Calculated properties

a C dangling bond with three Si neighbors and an added H atom near the polar 4H-SiC/SiO2 interface (0.9 Å inside 4H-SiC from interface 2, SiO2/4H-SiC on the (000-1) C face) was studied in HSE06 (remark: one site in one model; shallow levels aren't counted; a lower structure may be missing), where its stable charge across the gap of 4H-SiC equals 0.00 e.